Calculated properties

[r2SCAN ΔSCF on r2SCAN+rVV10 geometries] bare Ru(0001), Ru atom (bonded to 10 C) of intact adsorbed Ru(EtCp)2, coverage 0.99 per nm² (remark: its lab check passed, but had no case like this; at best metastable, as a reacted form is lower; a charge-transfer final state, so the main line may lie higher; less sure for a transition metal in a compound): ruthenium 3d5/2 electron binding energy below the Fermi level after calibration against a single experimental peak = 280.43 eV, Ru 3d5/2 chemical shift referenced to the substrate's own Ru 3d5/2 line = 0.43 eV, final-state contribution to the Ru 3d5/2 core-level shift relative to the substrate peak = 0.90 eV
[rev-vdW-DF2//r2SCAN+rVV10] amorphous SiO2 with 4.1 OH per nm², reaction HCOOH → O2CH* + H* (by O-H scission, opening one of the surface's Si-O bonds), 1.45 nm² cell (remark: not checked against measurements; one patch of a glass that a learned potential made; the slab has a lower form): energy change from isolated reactants to adsorbed products, surface annealed = -0.97 eV
[PBE0-D3(BJ)] gas-phase reaction Nb(O)Me3 → Nb(O)Me2 + Me (remark: not checked against measurements; a structure keeps a stray imaginary mode): bond dissociation enthalpy at 298 K = 297.1 kJ/mol, ΔrS(298 K, 1 bar) = 147 J/(mol K)
[DD-PBE0 on HSE06 geometries] 4H-SiC, P at the Si position complexed with F at the C position, 4H polytype, charge +1, spin 1/2, on the hexagonal site of Si and the quasi-cubic site of C, about C1 symmetry, nucleus: F with 2 Si at 1.77 Å, part of the defect, 2.58 Å from the atom with the most spin: a_iso(¹⁹F) = 426 MHz, axial component b of the fluorine-19 hyperfine interaction (A∥ = a_iso + 2b) = 38.9 MHz, local spin population from Voronoi analysis = 0.069 electrons
[B2GP-PLYP-D3(BJ)//ωB97X-D3(BJ)] gas-phase ion-pair formation e⁻ + Mo(NtBu)(NMe2)2 → Mo(NMe2)2⁻ + NtBu⁺ (rearranged) + e⁻ (remark: not checked against measurements; the double hybrid and the other functionals disagree; a ground state's spin is unsure; spin-contaminated): minimum energy thermochemically required for the reaction at 0 K = 10.79 eV
[transition-state theory on rev-vdW-DF2//r2SCAN+rVV10] clean Co(0001), reaction HfCl4 → HfCl3* + Cl* at a full inhibitor layer of aniline (bound by aniline → C6H6N* + ½ H2; 2.0 per nm²), less one molecule per cell,, 1.47 nm² slab cell, gas phase at 10 Pa (remark: not checked against measurements; an unconfirmed saddle; the product can fall back, so it assumes a further step that takes 1 s; with estimated vibrations): log10 of the net turnover frequency in s⁻¹ at 150 °C, neglecting competing reactions = -0.3, log10 of the net turnover frequency in s⁻¹ at 250 °C, neglecting competing reactions = 0.0, log10 of the net turnover frequency in s⁻¹ at 350 °C, neglecting competing reactions = 0.2
[r2SCAN+rVV10] (-111) face of β-ZrF4, reaction Zr(CH3)4* → Zr vacancy + Zr(CH3)4(g) at a top Zr atom (originally bonded to 6 F), periodic surface cell, 1.80 nm² in area (remark: not checked against measurements): energy change on desorption of the etch product = 0.70 eV
[rev-vdW-DF2] CH3C(CH3)NH adsorbed on the N/Ti termination of TiN(100) (remark: this method missed its lab check): adsorption energy E_ads (negative = bound) = -1.04 eV, E_form (ref. CH4(g), NH3(g), H2(g)) = 2.09 eV
[DD-RSH-CAM] Si2ON2 in Cmc21, H at the O position (remark: the carriers may be the host's own; a charge may not be stable; the host's gap may be too wide; this method missed its lab check): (+/0) level relative to the valence band maximum = 4.87 eV, (+/0) level's depth below the conduction band minimum = 3.24 eV, (0/−) level relative to the valence band maximum = 4.94 eV, (0/−) level's depth below the conduction band minimum = 3.17 eV
[transition-state theory on r2SCAN+rVV10] bare Cu(111), reaction AlCl3 → AlCl2* + Cl*, 0.88 nm² cell, gas at 10 Pa (remark: this method missed its lab check on sticking probabilities): kB T² d ln k/dT for the reaction from the adsorbed state at 250 °C = 0.18 eV, log10 of the forward prefactor in s⁻¹ at 250 °C, with the adsorbed state as the initial state = 12.5, log k (base 10, k in s⁻¹) for the surface reaction from the adsorbed state at 250 °C = 10.8, lg(k_rev/s⁻¹), T = 250 °C = 11.2, log10 of the one-way (forward) rate per site in s⁻¹ at 250 °C, with no reverse reaction = 4.3
[r2SCAN+rVV10] charge-compensated Y/Ce co-doped polar orthorhombic Hf0.5Zr0.5O2 (Pca2_1) with Y on 12.5% and Ce on 6.25% of cation sites and vacancies on 3.12% of O sites, unstressed, disorder represented by a single Hf13Zr13Y4Ce2O62 quasirandom cell (remark: the polar phase is strongly distorted; a more distorted form of the stress-free polar phase is lower): crystal density = 7.719 g/cm3, ω_eff of the polar phonons = 264 cm⁻¹
[PBEsol on r2SCAN+rVV10 geometries] free-standing HfO2 slab (parent phase: polar orthorhombic Pca21, orientation: (001), cation layers: 6), polar c axis, 1×2 cell, 2 OH⁻ on the P+ face and 2 H⁺ on the P− face, 2 La_Hf + 1 V_O per 52 Å² cell, La in the outermost cation layer of the P− face (remark: not checked against measurements; includes a lasting rearrangement of the host; sensitive to the arrangement of H): ΔE_vac(doped) − ΔE_vac(undoped) with ΔE_vac taken as positive minus negative polar face = 0.41 eV
[r2SCAN+rVV10] clean Mo(110), C atom (bonded to H and 2 C, and to Mo of the surface; C-C 1.44 to 1.46 Å, C-surface Mo 2.20 Å; one of 3 alike) of intact adsorbed PhSH, adsorption density 0.89 nm⁻² (remark: at best metastable, as a reacted form is lower): bond length d(C-H) = 1.08 Å, height z (z = 0 at the top heavy atom of the adsorbate-free surface) = 2.3 Å
[PBEsol] LiNbO3 in R3c, LiNbO3-type structure, in biaxial tension in (10-10), equal strains in the plane, free along its normal: average biaxial true stress at 0.8% equibiaxial strain = 1.87 GPa, average biaxial true stress at 2% equibiaxial strain = 4.47 GPa, average biaxial true stress at 4% equibiaxial strain = 8.01 GPa, average biaxial true stress at 5% equibiaxial strain = 9.17 GPa, average biaxial true stress at 6% equibiaxial strain = 9.85 GPa, average biaxial true stress at 7.2% equibiaxial strain = 10.0 GPa
[LDA] 5-layer stack of GaSe in AbbA CaaC AbbA CaaC AbbA stacking, site order: bottom to top, uppercase = anion (remark: not checked against measurements): ΔV (electrostatic potential averaged over atomic sites, layer 2 − layer 1, counted from the bottom) = 43.8 mV, ΔV (electrostatic potential averaged over atomic sites, layer 3 − layer 2, counted from the bottom) = -33.1 mV, ΔV (electrostatic potential averaged over atomic sites, layer 4 − layer 3, counted from the bottom) = 33.1 mV, ΔV (electrostatic potential averaged over atomic sites, layer 5 − layer 4, counted from the bottom) = -43.8 mV
[harmonic transition-state theory on RPBE//rev-vdW-DF2] the reaction SiI2CH3* → CH3* + SiI2* on Si-terminated C49-TiSi2(021) (axes a < c < b) (remark: an adsorbate has partly split; further bonds break past the saddle): lg(k_rev/s⁻¹) at 300 °C, site-normalised, unit coverages = -2.8